Crystal  Symmetry  Case  Theory  Remark  Result  observed
orthorhombic SnO  Pmn2₁, #31  freestanding sheet, 1 layer  PBEsol+D3  -  calculated lowest direct band-gap energy E_dir 2.798 eV  bulk SnO (P4/nmm): smallest direct gap 2.27 eV
monoclinic In₃GaAlPAs₄  Cm, #8  -  r2SCAN  -  density 5.026 g cm⁻³; average nearest-neighbor distance ⟨d_NN⟩ 2.491 Å; lattice parameter a 21.64 Å; b lattice parameter 4.151 Å; c 5.899 Å; β (conventional cell) 105.8 °  -
rhombohedral HfTa₃C₄  R3̄m, #166  B_C (next to 2 Hf and 4 Ta), under +3% of biaxial strain in the (111) plane, 1 in 16  PET-OMat-S (machine-learned potential)  -  energy of substitution 0.15 eV  -
monoclinic ordered Ge₀.₃₇₅Si₀.₆₂₅  Cm, #8  neutral Vac_Ge (site 1 of 3), 32-atom cell, Ge-rich  LDA  doubtful: it includes the strain energy of another functional's geometry  formation energy E_f 3.21 eV  -